Computed values

(10-10) C3 Ta2 Zr1 surface (space group P-3m1), 11.0 Å film by GGA-PBE (remark: doubtful: it includes the strain energy of another functional's geometry) -> E_surf 3.59 J m⁻²
(110) beta-CoAl surface, 4.0 Å film by RPBE (remark: doubtful: it includes the strain energy of another functional's geometry) -> E_surf 2.08 J m⁻²
ZnTe (space group F-43m), (110) surface, 10.9 Å film by GGA-PBEsol (remark: doubtful: it includes the strain energy of another functional's geometry) -> E_surf 0.41 J m⁻²; vs lab value: surface energy = 0.56 J/m² ((110) face, fracture energy, fracture experiments)
Ru5Si3 (space group Pbam), (100) surface, 10.4 Å film by PET-OMat-S (machine-learned potential) -> E_surf 2.42 J m⁻²